Calculated properties

Zr3TiFe4H4 in Fmm2
functional: r2SCAN+rVV10
remark: doubtful
formation energy: -0.24 eV/atom

MoRu4Al3 in P4/mmm, neutral Al vacancy (V_Al) (site 2 of 3), 32-atom supercell, referenced to the pure elements
functional: SevenNet-l3i5 (machine-learned potential)
formation energy: 3.51 eV